DFT (r2SCAN) gives TiN (titanium nitride) (Fm-3m, cubic) (uniaxial tension along [100] superimposed on a constant hydrostatic pressure of 8 GPa, other stress components relaxed, stress and strain relative to the hydrostatic state) a Ti-N bond length (most elongated bond of this type) under a tensile strain of 0% of 2.098 Å, a Ti-N bond length (most elongated bond of this type) under a tensile strain of 1% of 2.119 Å, a Ti-N bond length (most elongated bond of this type) under a tensile strain of 2.5% of 2.150 Å, a Ti-N bond length (most elongated bond of this type) under a tensile strain of 5% of 2.203 Å and a Ti-N bond length (most elongated bond of this type) under a tensile strain of 7.5% of 2.255 Å.